Calculated properties

1. WSTe [P-3m1], +2.4% biaxial strain in the (0001) plane, other dimensions held: DFT (LDA) calculated band gap 0.2 eV